Relaxed structures from a DFT study of Gd on Bi's site in BiSbTe3 (P2/m)

They can include metastable forms and reference structures, such as a clean host or a free molecule. Learned potentials proposed many of the starting structures, and made any amorphous part.

A periodic cell (Bi9GdSb10Te30), relaxed in r2SCAN+rVV10:
50
Lattice="-7.5259 8.6777 0.0044 5.0161 4.3389 10.3884 2.5098 8.6777 -10.3928" pbc="T T T"
Te -5.006 17.338 -10.371
Sb 1.298 10.864 -8.362
Bi -2.537 13.039 -8.361
Te 0.094 8.668 -6.698
Te 0.081 13.021 -6.702
Te -3.82 15.207 -6.683
Te 3.745 10.837 -6.634
Te -1.206 6.506 -3.762
Te -1.218 10.841 -3.772
Te 2.423 8.674 -3.703
Te -5.12 13.019 -3.69
Te 2.415 13.027 -3.694
Te -1.192 15.176 -3.745
Bi 4.995 12.986 -2.055
Sb 1.237 6.487 -1.984
Bi -2.497 8.668 -2.047
Sb -6.295 10.847 -2.027
Sb 1.235 10.821 -1.994
Bi -2.485 13.021 -2.045
Sb 1.259 15.168 -1.95
Bi -2.51 17.327 -2.024
Te 0.019 4.331 -0.004
Te -3.798 6.529 0.01
Te -0.007 8.678 -0.01
Te -3.764 10.822 0.026
Te 3.748 10.848 -0.019
Te 0.009 13.018 -0.014
Te -3.763 15.175 0.001
Te 3.775 15.189 -0.006
Te -0.001 17.358 -0.003
Gd -5.037 8.686 1.896
Sb -1.236 6.518 1.992
Bi 2.495 8.687 2.024
Sb -1.227 10.85 2.004
Sb 6.297 10.854 1.993
Bi 2.507 13.037 2.02
Sb -1.246 15.193 1.993
Bi 2.489 4.327 2.056
Te -2.442 8.681 3.617
Te 5.088 8.655 3.68
Te -2.418 12.999 3.698
Te 1.2 6.516 3.754
Te 1.227 10.853 3.754
Te 1.204 15.187 3.755
Te 3.803 6.509 6.622
Te -3.721 10.823 6.617
Te -0.077 8.675 6.705
Te -0.09 13.025 6.684
Bi 2.525 8.653 8.351
Sb -1.273 10.815 8.368

A periodic cell (Bi9GdSb10Te30, charge +2), relaxed in r2SCAN+rVV10:
50
Lattice="-7.5259 8.6777 0.0044 5.0161 4.3389 10.3884 2.5098 8.6777 -10.3928" pbc="T T T"
Bi -2.417 12.909 -8.482
Sb 1.23 10.744 -8.37
Te -0.079 8.669 -6.683
Te 0.117 12.969 -6.704
Te 3.618 10.072 -6.561
Te -3.869 15.902 -6.535
Te -1.163 6.501 -3.759
Te -1.19 10.874 -3.768
Te -1.195 15.231 -3.801
Te 2.407 12.979 -3.683
Te -5.107 13.093 -3.703
Te 2.324 8.703 -3.465
Bi 5.046 12.941 -2.16
Bi -2.454 8.674 -2.092
Sb -6.284 10.834 -2.058
Bi -2.489 13.061 -2.118
Bi -2.466 17.389 -2.059
Sb 1.207 15.192 -1.962
Sb 1.189 6.449 -1.868
Sb 1.19 10.884 -1.872
Te -3.727 6.437 -0.088
Te 0.002 4.238 0.023
Te -0.005 8.675 0.035
Te -3.701 10.898 -0.041
Te 3.771 10.898 0.03
Te -0.051 13.118 0.02
Te -0.001 17.365 0.04
Te 3.733 6.489 0.092
Te 3.739 15.204 0.067
Gd -4.833 8.658 1.592
Bi 2.612 4.46 1.93
Sb -1.169 6.467 2.012
Sb -1.231 10.86 2.035
Sb 6.181 10.963 2.03
Bi 2.367 13.001 2.05
Bi 2.485 8.742 2.087
Sb -1.194 15.265 2.056
Te -2.432 8.657 3.571
Te 5.12 8.739 3.726
Te -2.429 13.002 3.708
Te 1.238 6.489 3.762
Te 1.179 10.85 3.825
Te 1.217 15.253 3.789
Te 3.859 6.471 6.539
Te -3.71 10.805 6.566
Te -0.069 8.661 6.685
Te -0.07 12.998 6.665
Bi 2.577 8.604 8.255
Sb -1.198 10.818 8.362
Te -2.499 13.004 10.351

A periodic cell (Bi19GdSb20Te60), relaxed in r2SCAN+rVV10:
100
Lattice="10.0357 4.3389 -10.3972 -2.5098 13.0166 10.3928 12.5419 4.3389 10.384" pbc="T T T"
Te 7.591 4.343 -6.684
Te 11.231 6.476 -6.668
Te 6.338 6.504 -3.753
Te 13.869 6.511 -3.757
Te 9.966 4.336 -3.693
Te 9.96 8.685 -3.679
Bi 5.042 4.359 -2.043
Sb 8.777 6.507 -1.985
Sb 16.297 6.5 -1.988
Bi 12.552 8.68 -2.029
Sb 8.766 10.835 -1.982
Te 3.744 2.146 0.025
Te 7.528 4.342 -0.004
Te 3.76 6.503 0.006
Te 11.29 6.51 -0.004
Te 7.522 8.676 0.007
Te 15.049 8.68 0.004
Te 18.812 10.845 -0.009
Te 11.287 10.851 0.005
Te 7.523 13.02 0.014
Te 15.049 13.012 -0.002
Te 11.272 15.21 0.021
Te 7.556 17.359 0.021
Gd 10.022 17.354 1.898
Bi 10.023 4.341 2.031
Sb 6.278 6.499 1.998
Sb 13.811 6.516 1.997
Bi 2.495 8.673 2.039
Bi 10.02 8.678 2.033
Bi 17.55 8.679 2.028
Sb 6.28 10.845 2.003
Sb 13.804 10.854 1.995
Sb 21.351 10.852 2.026
Bi 17.546 13.013 2.028
Sb 6.3 15.18 2.024
Sb 13.81 15.198 2.021
Bi 2.484 4.326 2.058
Bi 10.009 13.027 2.055
Te 12.58 17.359 3.643
Te 5.083 4.339 3.704
Te 5.081 8.677 3.696
Te 12.607 8.683 3.694
Te 5.071 13.016 3.696
Te 12.609 13.025 3.704
Te 20.123 13.027 3.69
Te 8.725 15.223 3.727
Te 1.183 6.517 3.764
Te 8.708 6.51 3.758
Te 16.236 6.513 3.754
Te 8.709 10.842 3.761
Te 16.233 10.851 3.755
Te 16.244 15.184 3.755
Te 3.832 6.509 6.64
Te 11.359 6.506 6.631
Te 3.832 10.846 6.638
Te 11.357 10.843 6.635
Te 3.83 15.178 6.638
Te 11.359 15.186 6.629
Te 18.88 15.179 6.64
Te 7.461 4.335 6.707
Te -0.075 8.674 6.71
Te 7.458 8.673 6.708
Te 14.981 8.675 6.694
Te 7.454 13.002 6.707
Te 14.983 13.01 6.698
Te 14.99 17.352 6.708
Bi 10.024 4.337 8.346
Bi 2.532 8.658 8.347
Bi 2.527 13.014 8.348
Sb 6.268 6.52 8.425
Sb 13.78 6.516 8.368
Bi 10.045 8.683 8.364
Sb -1.274 10.834 8.389
Sb 6.268 10.851 8.406
Sb 13.781 10.85 8.402
Bi 10.047 13.021 8.356
Bi 17.564 13.017 8.364
Sb 6.267 15.183 8.401
Sb 13.784 15.187 8.389
Bi 17.565 17.349 8.368
Bi 10.048 17.361 8.352
Te 12.54 8.678 10.394
Te 8.778 10.846 10.391
Te 5.014 13.017 10.396
Te 12.539 13.015 10.39
Te 8.777 15.186 10.39
Te 16.302 15.184 10.39
Te 12.537 17.354 10.389
Te 16.3 19.527 10.388
Sb 11.299 10.849 12.39
Bi 7.513 13.018 12.425
Sb 3.774 15.172 12.41
Sb 11.297 15.187 12.393
Bi 15.034 17.356 12.419
Te 10.097 13.023 14.087
Te 6.208 15.197 14.15
Te 13.725 15.19 14.146
Te 10.098 17.36 14.085
Te 8.848 15.176 17.03
Te 12.473 17.349 17.079

A periodic cell (Bi9GdSb10Te30), relaxed in HSE06:
50
Lattice="-7.5259 8.6777 0.0044 5.0161 4.3389 10.3884 2.5098 8.6777 -10.3928" pbc="T T T"
Te -5.008 17.337 -10.364
Sb 1.299 10.875 -8.364
Bi -2.54 13.041 -8.373
Te 0.102 8.672 -6.732
Te 3.728 10.844 -6.668
Te 0.075 13.025 -6.733
Te -3.827 15.201 -6.719
Te -1.201 6.507 -3.726
Te 2.416 8.674 -3.67
Te -1.211 10.836 -3.735
Te -5.13 13.009 -3.656
Te 2.415 13.027 -3.661
Te -1.19 15.168 -3.697
Sb 1.238 6.483 -1.98
Bi -2.497 8.666 -2.036
Sb -6.291 10.84 -2.02
Sb 1.241 10.817 -1.989
Bi -2.483 13.017 -2.038
Bi 4.99 12.983 -2.045
Bi -2.513 17.324 -2.013
Sb 1.264 15.163 -1.943
Te 0.017 4.332 -0.01
Te -3.8 6.532 0.016
Te -0.004 8.678 -0.015
Te -3.763 10.822 0.028
Te 3.746 10.847 -0.025
Te 0.012 13.02 -0.023
Te -3.761 15.177 -0.004
Te 3.765 15.186 -0.013
Te -0.002 17.355 -0.004
Gd -5.035 8.689 1.884
Bi 2.485 4.327 2.04
Sb -1.235 6.527 1.996
Bi 2.499 8.691 2.013
Sb -1.23 10.855 2.005
Sb 6.3 10.861 1.992
Bi 2.507 13.037 2.007
Sb -1.248 15.196 1.992
Te -2.43 8.687 3.588
Te 1.2 6.518 3.714
Te 5.092 8.65 3.65
Te 1.224 10.859 3.718
Te -2.421 12.994 3.666
Te 1.198 15.18 3.716
Te 3.813 6.508 6.655
Te -0.073 8.681 6.743
Te -3.714 10.825 6.656
Te -0.09 13.027 6.71
Bi 2.527 8.647 8.358
Sb -1.269 10.818 8.37

A periodic cell (Bi9GdSb10Te30, charge +2), relaxed in HSE06:
50
Lattice="-7.5259 8.6777 0.0044 5.0161 4.3389 10.3884 2.5098 8.6777 -10.3928" pbc="T T T"
Bi -2.397 12.88 -8.508
Sb 1.222 10.732 -8.376
Te -0.089 8.663 -6.714
Te 0.126 12.958 -6.74
Te 3.585 10.054 -6.562
Te -3.911 15.948 -6.554
Te -1.188 15.237 -3.759
Te -1.154 6.502 -3.737
Te -1.177 10.868 -3.735
Te -5.122 13.075 -3.665
Te 2.406 12.987 -3.632
Te 2.337 8.698 -3.437
Bi 5.05 12.932 -2.157
Bi -2.452 8.669 -2.082
Bi -2.491 13.052 -2.118
Bi -2.457 17.394 -2.051
Sb -6.285 10.825 -2.047
Sb 1.2 15.193 -1.955
Sb 1.19 6.448 -1.872
Sb 1.196 10.871 -1.878
Te -3.736 6.434 -0.091
Te 0.001 4.236 0.015
Te -0.003 8.673 0.032
Te -3.699 10.902 -0.041
Te 3.773 10.893 0.03
Te -0.049 13.118 0.01
Te 0.007 17.36 0.042
Te 3.727 6.489 0.088
Te 3.74 15.206 0.067
Gd -4.845 8.665 1.588
Bi 2.632 4.484 1.91
Sb -1.164 6.471 2.017
Sb -1.235 10.864 2.046
Sb 6.162 10.975 2.023
Bi 2.361 12.998 2.034
Sb -1.187 15.277 2.049
Bi 2.484 8.751 2.075
Te -2.434 8.656 3.54
Te 1.244 6.505 3.725
Te 5.117 8.745 3.703
Te -2.42 13.009 3.686
Te 1.18 10.854 3.798
Te 1.217 15.24 3.751
Te 3.865 6.465 6.565
Te -3.712 10.799 6.603
Te -0.06 8.676 6.719
Te -0.075 12.993 6.688
Bi 2.588 8.608 8.257
Sb -1.188 10.818 8.364
Te -2.498 13.011 10.353

A periodic cell (Bi9GdSb10Te30), relaxed in DD-RSH-CAM with forces of up to 0.10 eV/Å left:
50
Lattice="-7.5259 8.6777 0.0044 5.0161 4.3389 10.3884 2.5098 8.6777 -10.3928" pbc="T T T"
Te -5.009 17.336 -10.37
Sb 1.304 10.871 -8.359
Bi -2.539 13.042 -8.359
Te 0.099 8.668 -6.713
Te 0.067 13.017 -6.716
Te -3.817 15.205 -6.699
Te 3.744 10.838 -6.635
Te -1.21 6.508 -3.753
Te -1.222 10.837 -3.76
Te 2.419 8.679 -3.687
Te -5.127 13.013 -3.674
Te 2.419 13.031 -3.679
Te -1.199 15.167 -3.713
Bi -2.486 13.017 -2.051
Bi 4.991 12.986 -2.057
Sb 1.237 6.485 -1.989
Bi -2.499 8.667 -2.048
Sb -6.295 10.842 -2.028
Sb 1.237 10.823 -1.999
Sb 1.26 15.166 -1.955
Bi -2.511 17.327 -2.026
Te 0.014 4.333 -0.01
Te -3.801 6.528 0.012
Te -0.006 8.679 -0.012
Te -3.759 10.828 0.023
Te 3.746 10.847 -0.021
Te 0.01 13.017 -0.02
Te -3.76 15.175 -0.003
Te 3.766 15.188 -0.007
Te 0.001 17.355 -0.002
Gd -5.036 8.69 1.898
Sb -1.233 6.521 2.003
Bi 2.498 8.69 2.026
Sb -1.226 10.855 2.01
Sb 6.3 10.855 1.998
Bi 2.507 13.035 2.021
Sb -1.245 15.191 1.999
Bi 2.485 4.326 2.053
Te -2.44 8.685 3.597
Te 1.211 6.517 3.739
Te 5.086 8.648 3.67
Te 1.232 10.859 3.745
Te -2.422 12.991 3.686
Te 1.209 15.18 3.741
Te 3.804 6.51 6.627
Te -3.726 10.827 6.63
Te -0.062 8.679 6.73
Te -0.085 13.032 6.688
Bi 2.527 8.648 8.347
Sb -1.272 10.819 8.361

A periodic cell (Bi9GdSb10Te30, charge +2), relaxed in DD-RSH-CAM:
50
Lattice="-7.5259 8.6777 0.0044 5.0161 4.3389 10.3884 2.5098 8.6777 -10.3928" pbc="T T T"
Bi -2.407 12.898 -8.488
Sb 1.225 10.738 -8.371
Te -0.079 8.662 -6.691
Te 0.122 12.961 -6.717
Te 3.595 10.057 -6.546
Te -3.892 15.929 -6.529
Te -1.158 6.502 -3.761
Te -1.186 10.872 -3.764
Te -1.191 15.238 -3.79
Te 2.4 12.981 -3.657
Te -5.125 13.084 -3.689
Te 2.329 8.703 -3.459
Bi 5.048 12.939 -2.169
Bi -2.456 8.671 -2.096
Sb -6.285 10.827 -2.056
Bi -2.493 13.059 -2.129
Bi -2.463 17.39 -2.061
Sb 1.204 15.196 -1.962
Sb 1.19 6.451 -1.871
Sb 1.191 10.875 -1.877
Te -3.731 6.43 -0.098
Te 0.001 4.237 0.017
Te -0.004 8.673 0.036
Te -3.696 10.905 -0.044
Te 3.772 10.895 0.027
Te -0.051 13.118 0.013
Te 0.004 17.36 0.04
Te 3.729 6.491 0.091
Te 3.739 15.204 0.068
Gd -4.838 8.66 1.597
Bi 2.621 4.468 1.928
Sb -1.166 6.468 2.021
Sb -1.231 10.862 2.05
Sb 6.174 10.969 2.03
Bi 2.369 13.002 2.048
Bi 2.489 8.747 2.087
Sb -1.191 15.271 2.057
Te -2.436 8.655 3.561
Te 5.123 8.742 3.727
Te -2.424 13.003 3.71
Te 1.248 6.498 3.755
Te 1.185 10.852 3.826
Te 1.221 15.247 3.781
Te 3.864 6.468 6.532
Te -3.712 10.798 6.576
Te -0.061 8.674 6.697
Te -0.079 12.998 6.663
Bi 2.583 8.602 8.247
Sb -1.195 10.821 8.358
Te -2.499 13.01 10.351
